Calculated properties

[r2SCAN] Na2Si(PO4)2 [P-3]: shear modulus = 50 GPa, Young's modulus = 123 GPa
[r2SCAN] PtCr2O6 [P42/mnm], (101) surface: surface energy = 1.5 J/m2
[HSE06] GeSi4C5 [P21]: calculated band gap = 3.2 eV
[r2SCAN] triclinic Cd2C2O3SI4 [P1, No. 1]: density = 3.78 g/cm³, energy above competing phases = 50 meV/atom, cohesive energy = 3.65 eV/atom
[r2SCAN] Sr4La5In5Ta2O24 [P1]: electronic permittivity by r2SCAN = 4.30
[r2SCAN+rVV10] monoclinic Sn5O8 [P21/c, No. 14]: shear modulus = 50 GPa, Young's modulus = 119 GPa
[r2SCAN] orthorhombic AlHf3N [Cmcm, No. 63], V(N)^{0} center, N-rich: formation energy = 4.7 eV
[r2SCAN] LiNbO3-type ZnPbO3, (11-23) face (remark: may be polar): surface energy = 1.2 J/m2
[r2SCAN] tetragonal Ni4Co4Mn4GeSi3 [P4mm, No. 99]: bulk modulus = 201 GPa
[r2SCAN] ZnTiTeO6 [P321]: formation energy = -2.0 eV/atom
[r2SCAN+U+rVV10] triclinic CrNaF6 [P-1, No. 2], (110) face: surface energy = 0.2 J/m2
[r2SCAN] orthorhombic CaTeO4 [Pbcn, No. 60], V(O)^{0} center, O-rich: formation energy = 2.2 eV
[r2SCAN] La2NiTiO6 [P21/c]: formation energy = -3.2 eV/atom
[r2SCAN] rhombohedral Al18Mg5Na2O32F2 [R3m, No. 160]: elongation of the equilibrium shape = 1, share of the equilibrium shape on its main form of face = 69 %
[r2SCAN] tetragonal Al16Pd7Ti6 [I4mm, No. 107]: density = 5.35 g/cm³, energy above competing phases = 31 meV/atom, cohesive energy = 4.60 eV/atom, states at Fermi level = 0.26 per eV per atom
[r2SCAN+rVV10] orthorhombic Cd4SeS3 [Pmn21, No. 31], (010) face: ionization potential = 6.1 eV
[r2SCAN] rhombohedral Al8C3N4 [R-3m, No. 166]: formation energy = -0.9 eV/atom
[HSE06] triclinic Mo14V14O76Te [P1, No. 1]: calculated least direct gap = 1.74 eV, calculated band gap with spin-orbit coupling = 1.74 eV
[a hydrogen-like model (on r2SCAN+rVV10's band mass)] tetragonal CdMgS2 [I-42d, No. 122], Cl(S) center (remark: a hydrogen-like estimate): defect's deepest level by HSE06, from the nearer band edge = 0.06 eV, Cl's donor level below the conduction-band bottom, by HSE06 = 0.06 eV
[r2SCAN] orthorhombic Cr3In2O12 [Pbcn, No. 60]: formation energy = -1.8 eV/atom
[the study of adsorption in HSE06+D4 (starting from r2SCAN's structures)] YInO3 [P63cm], (11-20) surface, slab: large: adsorption energy of OH by HSE06+D4 = 1.38 eV
[a learned potential, on a structure that the potential relaxed and DFT didn't] orthorhombic Ta4SbSe [Pmma, No. 51]: volume by a learned potential, on a structure that it relaxed and DFT didn't = 19.53 Å³ per atom, formation energy by a learned potential, on a structure that it relaxed and DFT didn't = -0.345 eV per atom, energy above rivals by a learned potential, on a structure that it relaxed and DFT didn't = 46 meV per atom
[r2SCAN] rhombohedral LuLaSi2Se6 [R3, No. 146]: calculated band gap = 1.7 eV
[G0W0@r2SCAN (with r2SCAN's spin-orbit coupling added)] rhombohedral AlBePTe [R3m, No. 160]: calculated least direct gap by G0W0 with spin-orbit coupling = 3.31 eV, calculated excess of the least direct gap over the band gap by G0W0 with spin-orbit coupling = 0.78 eV
[r2SCAN] cubic VK2RbO4 [P213, No. 198]: density = 3.20 g/cm³, cohesive energy = 4.66 eV/atom
[optB86b-vdW] monoclinic Mg4CsSbTe3 [P21, No. 4]: calculated band gap = 2.0 eV
[r2SCAN] AlTi4N4 [P63/mmc]: formation energy = -1.7 eV/atom
[LDA] tetragonal Sn2LiK [I41/acd, No. 142]: bulk modulus = 12 GPa
[the RPA on formation and cohesion (on r2SCAN's orbitals)] triclinic TlIO7Se [P-1, No. 2]: cohesive energy by the RPA = 2.85 eV per atom
[r2SCAN] orthorhombic CrY2B6 [Pbam, No. 55], (310) face: surface energy = 2.7 J/m2
[HSEsol] cubic PbSrSe2 [Fd-3m, No. 227]: volume = 29 Å³/atom
[r2SCAN] orthorhombic WBeN2 [Pnnm, No. 58]: shear modulus = 192 GPa, Young's modulus = 469 GPa